Calculated properties

| formula | case | method | remark | Br-Sr ICOHP (avg.), added Br attached to 2 Sr [eV] | ICOBI bond index of the Br–Sr bonds, averaged over added Br with Sr coordination number 2 |
|---|---|---|---|---|---|
| a rearranged form of hydroxylated tetragonal SrTiO3(001), SrO-ended, with OH that bridge two Sr and lattice OH, after replacing 6.6 OH per nm² by Br | 1.21 nm² cell | r2SCAN+rVV10 | a rebuilt layer, which a real surface needn't reach; from a provisional projection | -1.27 | 0.21 |